First-principles data

| crystal | space group | theory | calculated energy gap [eV] |
|---|---|---|---|
| LaZrPb | P4/nmm | GGA-PBEsol | 0.0 |